compound & symmetry & case & functional & remark & maximum zone-center phonon frequency (no LO-TO splitting) [cm⁻¹] \\
\hline
Zr3Ti3CuSe2 & P-62m & - & DFT (PBEsol) & without LO-TO splitting & 276 \\
SnNi3Ge2 & P6/mmm & - & PET-OMat-S (machine-learned potential) & without LO-TO splitting & 290 \\
HfCuSn & P-6m2 & - & SevenNet-l3i5 (machine-learned potential) & without LO-TO splitting & 213 \\
ordered Mg$_{0.5}$Zn$_{0.5}$S & I-42d & +3% strain applied along the [110] axis & DFT (PBEsol) & without LO-TO splitting & 342 \\
CdSn & Pm-3m & in the unit cell of InSn & PET-MAD-S 1.6 (machine-learned potential) & without LO-TO splitting & 75 \\
MgZnGeS$_4$ & I-4 & +2.4% strain applied along the [110] axis & r2SCAN meta-GGA & without LO-TO splitting & 383 \\
Mg2PtPd & I4/mmm & - & PET-MAD-S 1.6 (machine-learned potential) & doubtful: it relaxed to a cell whose proportions differ from the given one's by over 8%; without LO-TO splitting & 298 \\
CaPdZn$_6$ & P4/mmm & - & HSE06 hybrid DFT & without LO-TO splitting & 197 \\